Simulation summary

diamond cubic Si in Fd-3m, cubic, palladium–hydrogen defect pair (Pd(Si)–H(i)), net spin 1 μB at charge 0 and 0 μB at charge -1 by HSE06 + one-dimensional multiphonon theory (remark: the spin is unsure; one vibration describes it poorly; such values missed their lab check badly, and real capture can be far faster) -> direct multiphonon capture cross-section at 300 K (electron capture at charge 0) 6.3e-17 cm², direct multiphonon capture cross-section at 150 K (electron capture at charge 0) 4e-17 cm², direct multiphonon capture cross-section at 450 K (electron capture at charge 0) 8.9e-17 cm², direct multiphonon capture coefficient at 300 K (electron capture at charge 0) 1.3e-09 cm³/s, activation energy of the capture cross-section near 300 K (electron capture at charge 0) 0.02 eV
a free-standing (111) film of 5 cation layers cut from polar orthorhombic (Pca21) ZrO2, polar axis c, with 1 × (O added as a peroxide) on each face per 46 Å² cell by r2SCAN+rVV10 (remark: not checked against measurements; it may have no barrier to the lower form; only metastable) -> effective coordination number in cation layer 1 (counted from the polarization's positive face) 6.2, effective coordination number in cation layer 2 (counted from the polarization's positive face) 6.5, effective coordination number in cation layer 3 (counted from the polarization's positive face) 6.6, effective coordination number in cation layer 4 (counted from the polarization's positive face) 6.5, effective coordination number in cation layer 5 (counted from the polarization's positive face) 6.0
TiSi2 in Fddd, orthorhombic, carbon substituting for silicon, with a the shortest axis and c the longest by DFT-r2SCAN (remark: another form has nearly the same energy) -> relaxation volume (192-site supercell) -6.8 Å³, distance from the defect atom to the nearest Si atom 2.08 Å, displacement of the C defect atom from the center of its site 0.42 Å, Bader charge of the C defect atom -1.51 e
gaseous SiBr(OMe)3, name: bromotrimethoxysilane by ωB97M-V//ωB97X-D3(BJ) (remark: not checked against measurements; the ion is at best metastable) -> adiabatic electron affinity -0.50 eV, anion vertical detachment energy 1.93 eV
Mo(110) (clean surface), reaction Ru(dmbd)(CO)3 → Ru(dmbd)(CO)2* + CO* (Ru(dmbd)(CO)3 = tricarbonyl(2,3-dimethylbutadiene)ruthenium), 1.12 nm² cell by rev-vdW-DF2//r2SCAN+rVV10 (remark: r2SCAN+rVV10 missed its lab check on barriers; a lower path may exist) -> activation barrier (from the adsorbed state) 0.44 eV, transition-state energy (relative to the separated reactants) -4.63 eV
cyclo[C(CH2CH3)CH2CH2CH2CH2]* → cyclo[C(CH2CH3)CH2CH2CH2CH]* + H* on CsCl-type RuSi(110) with mixed Ru/Si termination by optB88-vdW//rev-vdW-DF2 (remark: the same calculation in rev-vdW-DF2 missed its lab check) -> activation barrier from the adsorbed reactant 0.41 eV
zinc-blende AlAs in F-43m, cubic, magnesium interstitial defect, charge +2, no free-carrier scattering, 1e20 defects/cm³ by r2SCAN + T-matrix and Boltzmann transport (remark: this method missed its lab check on dopants that give free carriers; the defect's scattering is probably a little low) -> mean phonon-defect scattering rate from the force-constant change alone (0.5 THz) 0.0052 ns⁻¹, mean phonon-defect scattering rate from the force-constant change alone (1 THz) 0.11 ns⁻¹, mean phonon-defect scattering rate from the force-constant change alone (1.5 THz) 0.79 ns⁻¹, mean phonon-defect scattering rate from the force-constant change alone (2 THz) 4.0 ns⁻¹, mean phonon-defect scattering rate from the force-constant change alone (3 THz) 52 ns⁻¹, mean phonon-defect scattering rate from the force-constant change alone (4 THz) 97 ns⁻¹
methyl-terminated amorphous SiO2 with residual OH (2.8 Si-CH3 and 1.4 OH per nm²), a model of SiOCH, reaction O-H* + Ru(PhEt)(Et-chd) → O-Ru(Et-chd)(PhEt·H)* (Ru(PhEt)(Et-chd) = (1-ethyl-1,4-cyclohexadiene)(ethylbenzene)ruthenium), 1.45 nm² cell, gas at 10 Pa by transition-state theory on r2SCAN+rVV10 (remark: this method missed its lab check on sticking probabilities; a lower path may exist; one patch of a glass that a learned potential made; the slab may have a lower form; with estimated vibrations) -> log10 of the prefactor of the reaction from the adsorbed state in s⁻¹ (250 °C) 12.0, log10 of the rate constant of the reaction from the adsorbed state in s⁻¹ (250 °C) 0.0
Li4Ba3Bi4 in Immm, r2SCAN structure, axes a < b < c by PBEsol + Boltzmann transport with a constant relaxation time (remark: the same calculation in r2SCAN missed its lab check on Hall coefficients for a constant mean free path; without dispersion, so weakly bound layers or chains may lie too far apart; so anisotropic that a polycrystal's value can lie far from the mean) -> ordinary weak-field Hall coefficient at 295 K (negative if electron-like) (field along a) 16.0 ×10⁻¹⁰ m³/C, ordinary weak-field Hall coefficient at 295 K (negative if electron-like) (field along b) 89.6 ×10⁻¹⁰ m³/C, ordinary weak-field Hall coefficient at 295 K (negative if electron-like) (field along c) 5.91 ×10⁻¹⁰ m³/C, ordinary weak-field Hall coefficient at 295 K (negative if electron-like) (averaged over directions) 37.2 ×10⁻¹⁰ m³/C
the aqueous cleavage of the Zr-O bond of ZrF3-OZr(OH)3 (a cluster model of ZrO2) by HCl, 3 further explicit waters, etchant at 1 mol/L, its parts already together, a path on which the metal first binds the new group by ωB97M-V/C-PCM//B3LYP-D4 (remark: this method missed its lab check; includes the metal's uptake of water; the metal may hold too few waters; forms with a further bridge, which can be much lower, were left out) -> Gibbs energy of the reactant complex relative to the separated reactants (25 °C) -128.1 kJ/mol, Gibbs energy of the first transition state relative to the separated reactants (Zr-Cl forms, 25 °C) -107.8 kJ/mol, Gibbs energy of the intermediate relative to the separated reactants (with the bond whole and a new group other than water on the metal, 25 °C) -185.7 kJ/mol, Gibbs energy of the second transition state relative to the separated reactants (Zr-O breaks, 25 °C) -121.4 kJ/mol, Gibbs energy of the product complex relative to the separated reactants (25 °C) -137.7 kJ/mol
hydroxylated (-111) surface of monoclinic HfO2 with 2.3 terminal OH/nm² and 2.3 bridging OH/nm², gain peak (mostly the antisymmetric C-F stretch of CF bonded to C and two F; the lower in wavenumber of 2 such) in the infrared difference spectrum (after less before, reacting groups only, field normal to the surface, 20 cm-1 line width) of the step OH* + CF3COOH → O2CCF3* + H2O, 1.3 nm² cell by r2SCAN+rVV10 (remark: such values missed their lab check in r2SCAN+rVV10; the product may have lower forms) -> harmonic wavenumber 1133 cm-1
TiN(100) from a bare start, with 5.6 N per nm² substituted, each by 3 F, removal of one surface atom as TiF4(g), 0.71 nm² cell by r2SCAN+rVV10 (remark: not checked against measurements; a rebuilt layer, which a real surface needn't reach; an upper bound) -> removal energy (at the easiest site found, with any ligands taken from the surface) 2.83 eV
pre-reaction complex of the gas-phase reaction MoO2Br2 + Si(OH)(OSiH3)3 → MoO2(OH)Br + SiBr(OSiH3)3, singlet; second reactant: a molecular model of a lone silanol; surface modeled: silica by ωB97X-D3(BJ) -> entropy at 298 K and 1 bar relative to the separated reactants -200.7 J/(mol K), total Hirshfeld charge on the first reactant's atoms -0.02 e
RuF2 surface species on a RuAl(100) slab with aluminum termination by rev-vdW-DF2 -> net Bader charge on the adsorbate -2.42 e, work function change on adsorption (one adsorbate per 1.07 nm²) 0.54 eV, highest harmonic wavenumber of the adsorbate 447 cm-1
amorphous InGaZnO_x (In/Ga/Zn molar ratio 2/1/1), Ga atom (bonded to 5 O; 3.32 Å from the defect) at interstitial H (charge -1; as H on metal; nearest metals Zn at 1.7 Å, Zn at 1.8 Å, In at 2.1 Å, In at 3.1 Å and In at 3.3 Å) by DFT-r2SCAN (remark: such values missed their lab check; a learned potential made the glass; usually not the lowest form at this charge) -> quadrupole coupling C_Q of ⁷¹Ga 10.8 MHz, field-gradient asymmetry η 0.64
an O vacancy with added N near the interface of amorphous Al2O3 on bixbyite In2O3(001), 2.4 Å into the bixbyite In2O3 from interface 1 by DFT-r2SCAN (remark: one site in one model; not checked against measurements) -> binding energy (positive if bound) relative to a free N atom (charge +2 before and after) 1.39 eV, binding energy (positive if bound) relative to a free N atom (charge +1 before and after) 2.52 eV, binding energy (positive if bound) relative to a free N atom (charge 0 before and after) 3.97 eV, binding energy (positive if bound) relative to a free N atom (Fermi level at the VBM of bixbyite In2O3) 2.23 eV, binding energy (positive if bound) relative to a free N atom (Fermi level at mid-gap of bixbyite In2O3) 1.71 eV, binding energy (positive if bound) relative to a free N atom (Fermi level at the CBM of bixbyite In2O3) 3.88 eV